Calculated properties

compound	space group	case	functional	remark	formation energy E_f [eV]
AlFe14Si	P4/mmm	neutral V_Fe (site 5 of 5), 32-atom host supercell, chemical potentials taken from the elemental phases	PBEsol	-	1.83
Rh3Mg3Ge	R-3m	neutral V_Ge, 28-atom host supercell, chemical potentials taken from the elemental phases	vdW-DF-cx	doubtful: it includes the strain energy of another functional's geometry	3.72
YGe2TaO8	I-4m2	neutral V_Ge (site 2 of 2), 36-atom host supercell, chemical potentials taken from the elemental phases	SCAN	doubtful: it includes the strain energy of another functional's geometry	7.31
NbNiO4	I41md	neutral V_O (next to 1 Nb and 2 Ni), 36-atom host supercell, chemical potentials taken from the elemental phases	PBEsol	-	1.86
Fe2ThGe2	I4/mmm	neutral Fe_Ge, 25-atom host supercell, chemical potentials taken from the elemental phases	AM05	doubtful: it includes the strain energy of another functional's geometry	1.85
TaHfSSe3	P3m1	neutral V_S, 24-atom host supercell, chemical potentials taken from the elemental phases	mBEEF	doubtful: it includes the strain energy of another functional's geometry	1.89
CoRuMoTi3	P4mm	neutral Co_Ru, 24-atom host supercell, chemical potentials taken from the elemental phases	r2SCAN	-	1.07
YNi2Ga	P63/mmc	neutral Ni vacancy, 32-atom cell, from the pure elements	PBEsol	-	0.95
Al3AgTi	R3m	neutral V_Ti, 35-atom host supercell, chemical potentials taken from the elemental phases	PET-OMat-S (machine-learned potential)	-	2.09
BeAs2	P21/c	neutral V_As (site 1 of 4), 48-atom supercell, As-rich conditions	r2SCAN	-	2.97
TaTi	P4/mmm	neutral V_Ta (14-fold site), 32-atom supercell, Ti-rich conditions	PBEsol	-	2.22
Ga2SbBi	P-4m2	neutral Bi vacancy, 32-atom cell, from the pure elements	PET-OMat-S+D3(BJ) (machine-learned potential)	-	1.73